- ordered Mg0.2Zn0.8Se0.8Te0.1S0.1 (C2): hybrid DFT (HSE06) energy of mixing from MgZn4Se4Te and MgZn4Se4S in the Imm2 structure 1.198 meV/atom